Simulation summary

IrGe (Pnma) by TPSS -> average DOS within approximately ±0.2 eV of the Fermi level 0.527 states/eV per atom
ZrSi2-type hafnium disilicide by SCAN -> average DOS within approximately ±0.2 eV of the Fermi level 0.219 states/eV per atom